Formula  Space group  Case  Method  Remark  Result
LaFeMnSi2  I-4m2  -  PBEsol+SOC  -  average DOS within approximately ±0.2 eV of the Fermi level 0.589 states/eV per atom; highest spin magnetic moment among all atomic sites 2.719 μB; max. abs. orbital moment on a single atom 0.032 μB
AgSn2  P63/mmc  -  r²SCAN  -  average DOS within approximately ±0.2 eV of the Fermi level 0.385 states/eV per atom; isotropically averaged Drude plasma energy 8.232 eV; free-carrier plasma energy in the ab plane 8.188 eV; c-axis unscreened plasma energy 8.321 eV; product of resistivity and electron mean free path, averaged over directions 9.323 10⁻¹⁶ Ω m²; in-plane ρ0 × λ (⊥ c) 9.476 10⁻¹⁶ Ω m²
Nb2Ni  I4/mcm  +0.8% biaxial strain in the (100) plane  GGA-PBEsol  -  average DOS within approximately ±0.2 eV of the Fermi level 1.192 states/eV per atom; E_strain 1.641 meV per atom; mean in-plane normal stress in the tension-positive convention 2.163 GPa
ZnNi2Cu3  P6/mmm  on the lattice of MgNi2Cu3  r2SCAN+rVV10  -  average DOS within approximately ±0.2 eV of the Fermi level 0.481 states/eV per atom; highest spin magnetic moment among all atomic sites 0.000 μB
molybdenum diarsenide  C2/m  at p = 10 GPa  GGA-PBEsol  -  average DOS within approximately ±0.2 eV of the Fermi level 0.308 states/eV per atom; G_Hill 110.0 GPa; E_Hill 279.3 GPa; polycrystalline Poisson's ratio ν (Hill average) 0.270; longitudinal wave speed cL in a polycrystal 6.341 km/s; S-wave velocity of the polycrystalline material 3.561 km/s
Ca2Pd2In  Immm  -  HSE  -  average DOS within approximately ±0.2 eV of the Fermi level 0.426 states/eV per atom
CoPtNi  Imm2  -  GGA-PBEsol  -  average DOS within approximately ±0.2 eV of the Fermi level 0.939 states/eV per atom; avg. Fermi velocity vF 3.263 10⁵ m/s; spin polarization near the Fermi level -59.24 %; G_Hill 111.9 GPa; E_Hill 291.6 GPa; highest spin magnetic moment among all atomic sites 1.849 μB
Ni2CuGa  I-4m2  cell parameters taken from Ni2CuAl  BEEF-vdW  -  average DOS within approximately ±0.2 eV of the Fermi level 0.563 states/eV per atom; avg. Fermi velocity vF 4.747 10⁵ m/s; highest spin magnetic moment among all atomic sites 0.000 μB; isotropically averaged Drude plasma energy 5.540 eV; free-carrier plasma energy in the ab plane 5.041 eV; c-axis unscreened plasma energy 6.423 eV
Ir2PtNi  Pmmm  -  HSE  doubtful: the average over energy may be far from the value at the Fermi level itself, and can even change the other way  average DOS within approximately ±0.2 eV of the Fermi level 0.581 states/eV per atom
HfPSe  Immm  -  r²SCAN  -  average DOS within approximately ±0.2 eV of the Fermi level 0.173 states/eV per atom
Ge7C3  Imm2  -  SG4  -  average DOS within approximately ±0.2 eV of the Fermi level 0.165 states/eV per atom
Ba3GeN  Pm-3m  -  r²SCAN  -  average DOS within approximately ±0.2 eV of the Fermi level 1.399 states/eV per atom; isotropically averaged Drude plasma energy 2.830 eV; product of resistivity and electron mean free path, averaged over directions 16.22 10⁻¹⁶ Ω m²
In3Ga2P3Bi2  R3m  cell parameters taken from In3Ga2P3Sb2  GGA-PBEsol  -  average DOS within approximately ±0.2 eV of the Fermi level 0.147 states/eV per atom
HfScCoNi  Amm2  -  GGA-PBEsol  -  average DOS within approximately ±0.2 eV of the Fermi level 0.803 states/eV per atom; avg. Fermi velocity vF 3.121 10⁵ m/s; G_Hill 37.02 GPa; E_Hill 101.6 GPa; polycrystalline Poisson's ratio ν (Hill average) 0.373; longitudinal wave speed cL in a polycrystal 4.466 km/s
Sr2SnPbSi  Pm  under biaxial strain of +2.4% in the (010) plane, other dimensions fixed  WC  -  average DOS within approximately ±0.2 eV of the Fermi level 0.487 states/eV per atom
ReFePt  P3m1  -  GGA-PBEsol  not the ground state  average DOS within approximately ±0.2 eV of the Fermi level 1.092 states/eV per atom; avg. Fermi velocity vF 3.531 10⁵ m/s; spin polarization near the Fermi level 0.23 %; G_Hill 138.7 GPa; E_Hill 350.6 GPa; elastic stiffness coefficient c11 429.4 GPa